bare Ge(100), with buckled dimers (p(2×2)), band of the antisymmetric C-H stretch of CH2 bonded to C and N (the lower in wavenumber of 2 such; one mode per cell) at the reacting site after the step Hf(NEtMe)4 → Hf(NEtMe)3* + NEtMe*, 1.3 nm² cell by r²SCAN+rVV10 (remark: not checked against measurements; the product may have lower forms) → infrared intensity (per cell, field normal to the surface) 21 km/mol
low-cristobalite SiO<sub>2</sub>(101) (single-silanol coverage: 4.9 nm⁻²), band of the bend of OH bonded to two Hf (the higher in wavenumber of 2 such; one mode per cell) at the reacting site after the step Hf-O-H* + HfCl4 → Hf-O-HfCl3* + HCl (earlier: HfCl4 binds at O-H and loses Cl as HCl, then H2O replaces the grafted group's Cl with OH, releasing HCl (three times)), 1.6 nm² cell by PBEsol (remark: not checked against measurements; the product may have lower forms) → infrared intensity (per cell, field normal to the surface) 44 km/mol
hydroxyl-covered (0001) facet of hexagonal-phase La<sub>2</sub>O<sub>3</sub> (10.0 OH/nm²), band of the O-H stretch of OH bonded to three La (one mode per cell) at the reacting site after the step O-H* + HfCl4 → O-HfCl3* + HCl, 1.2 nm² cell by PBEsol (remark: not checked against measurements; one of several forms of this termination; the product may have lower forms; rough, from few k-points) → infrared intensity (per cell, summed over both in-plane directions) 42 km/mol
NH<sub>2</sub>/NH-terminated amorphous Si<sub>3</sub>N<sub>4</sub> (4.3 NH<sub>2</sub>/nm², 4.3 NH/nm²), band of the rock of NH2 bonded to Si (3 modes per cell) at the reacting site before the step N-H* + Hf(NMe2)4 → N-Hf(NMe2)3* + HNMe2, 1.2 nm² cell by PBEsol (remark: not checked against measurements; one small patch, and a learned potential made the glass; rough, from few k-points) → infrared intensity (per cell, summed over both in-plane directions) 830 km/mol
a-InGaZnO<sub>4</sub> (6.9 OH/nm²), band of the Zn-C stretch of CH2 bonded to C and Zn (mixed with the Ga-O stretch of O bonded to Ga, In and Zn; one mode per cell) at the reacting site before the step O-H* + O-ZnEt* → (O)2Zn* + C2H6 (earlier: ZnEt2 binds at O-H and loses Et as C2H6), 1.2 nm² cell by PBEsol (remark: not checked against measurements; one small patch, and a learned potential made the glass) → infrared intensity (per cell, field normal to the surface) 4.1 km/mol
bare Ru(0001), band of the twist of CH2 bonded to C and three Ru (mixed with the rock of CH3 bonded to C; one mode per cell) at the reacting site before the step Et* → CH2=CH2* + H* (earlier: Et is adsorbed alone), 1.0 nm² cell by PBEsol (remark: not checked against measurements) → infrared intensity (per cell, field normal to the surface) 0.0 km/mol
(2×1)-reconstructed Si(100) surface with each dimer atom capped by a single H, band of the N-C stretch of CH2 bonded to C and N (mixed with the N-C stretch of CH3 bonded to N; the higher in wavenumber of 2 such; 3 modes per cell) at the reacting site after the step Si-H* + Hf(NEtMe)4 → Si-Hf(NEtMe)3* + HNEtMe, 1.2 nm² cell by r²SCAN+rVV10 (remark: not checked against measurements; the product may have lower forms) → infrared intensity (per cell, field normal to the surface) 21 km/mol
hydroxylated (-111) surface of monoclinic HfO<sub>2</sub> with 2.3 terminal OH/nm² and 2.3 bridging OH/nm², band of the antisymmetric Mo-O stretch of O bonded to Hf and Mo (2 modes per cell) at the reacting site before the step O-MoO2Cl* + H2O → O-MoO2(OH)* + HCl (earlier: MoO2Cl2 binds at O-H and loses Cl as HCl), 1.3 nm² cell by rev-vdW-DF2 (remark: not checked against measurements) → infrared intensity (per cell, field normal to the surface) 26 km/mol
clean Rh(111), band of the antisymmetric N-H stretch of NH2 bonded to N and Rh (one mode per cell) at the reacting site after the step N2H4 → NHNH2* + H* (N2H4 dissociates at a bond to H), 1.0 nm² cell by PBEsol (remark: not checked against measurements; the product may have lower forms) → infrared intensity (per cell, field normal to the surface) 0.0 km/mol
bare Mo(110), band of the bend of SiH bonded to three Mo (the higher in wavenumber of 2 such; one mode per cell) at the reacting site after the step SiH4 → SiH3* + H*, 1.1 nm² cell by r²SCAN+rVV10 (remark: not checked against measurements; the product may have lower forms) → infrared intensity (per cell, field normal to the surface) 0.0 km/mol
adsorbate-free α-Al<sub>2</sub>O<sub>3</sub>(0001), band of the antisymmetric Al-O stretch of O bonded to three Al and Hf (mixed with the symmetric Hf-O stretch of O bonded to three Al and Hf; Al-O stretch of O bonded to three Al and Hf; the higher in wavenumber of 2 such; one mode per cell) at the reacting site before the step HfCl3* → HfCl2* + Cl* (earlier: HfCl4 dissociates at its bond to Cl), 1.4 nm² cell by PBEsol (remark: not checked against measurements; other bonds also changed, which the equation doesn't show; rough, from few k-points) → infrared intensity (per cell, summed over both in-plane directions) 120 km/mol
clean Si<sub>0.25</sub>Ge<sub>0.75</sub>(001) with the 2×1 reconstruction, band of the Si-P stretch of PH2 bonded to Si (mixed with the motion of the slab's own bonds; one mode per cell) at the reacting site after the step PH3(g) → PH2* + H* (at the two atoms of one dimer (bare Si and bare Si)), 2.5 nm² cell by PBEsol (remark: not checked against measurements; the product may have lower forms; rough, from few k-points) → infrared intensity (per cell, summed over both in-plane directions) 5.9 km/mol
clean W(110), band of the C-C stretch of CH bonded to two C and W (the 2nd highest in wavenumber of 3 such; one mode per cell) at the reacting site after the step aniline → NHPh* + H* (aniline dissociates at a bond to H), 1.1 nm² cell by rev-vdW-DF2 (remark: not checked against measurements; the product may have lower forms) → infrared intensity (per cell, field normal to the surface) 0.1 km/mol